Ru(0001) (clean surface), reaction Ru(EtCp)(dmpd) → C14H19Ru* + H* (by C-H scission; Ru(EtCp)(dmpd) = (2,4-dimethylpentadienyl)(ethylcyclopentadienyl)ruthenium) at a full inhibitor layer of pyridine (bound by pyridine → pyridine*; 2.5 per nm²), less one molecule per cell,, 1.57 nm² cell by rev-vdW-DF2//r2SCAN+rVV10 (remark: not checked against measurements; an unconfirmed saddle) → transition-state energy (relative to the separated reactants) -0.70 eV, activation barrier (from the adsorbed state) 0.31 eV, shift of the transition-state energy by the inhibitor (inhibited less uninhibited surface, each at its best site) 0.47 eV
SiOCH, modeled as methylated amorphous SiO2 with 2.8 Si-CH3 and 1.4 OH per nm², reaction Ru(tmm)(CO)3 → Ru(tmm)(CO)2* + CO (Ru(tmm)(CO)3 = tricarbonyl(trimethylenemethane)ruthenium) at a full inhibitor layer of bis(dimethylamino)dimethylsilane (bound by SiMe2(NMe2)2 + H* → SiC4H12N* + C2H7N; 0.7 per nm²), 1.45 nm² cell by r2SCAN+rVV10 (remark: not checked against measurements; from a constrained structure, not a true saddle; one patch of a glass that a learned potential made; the constraint may raise the top; the slab may have a lower form) → transition-state energy (relative to the separated reactants) 2.12 eV, activation barrier (from the adsorbed state) 2.72 eV, shift of the transition-state energy by the inhibitor (inhibited less uninhibited surface, each at its best site) 0.92 eV
a-Si3N4 surface bearing 4.3 NH2 groups and 4.3 NH groups per nm², reaction [C2H3O2]* + WF6 → F* + [C2H3O2]WF5 at a full inhibitor layer of acetic acid (bound by AcOH + NH2* → C2H3O2* + NH3; 4.3 per nm²), 1.16 nm² cell by r2SCAN+rVV10 (remark: not checked against measurements; a higher saddle may lie on the way; from a constrained structure, not a true saddle; its edge-sharing tetrahedra may be unusually reactive; one patch of a glass that a learned potential made; the slab has a lower form) → transition-state energy (relative to the separated reactants) 0.87 eV, activation barrier (from the adsorbed state) 1.38 eV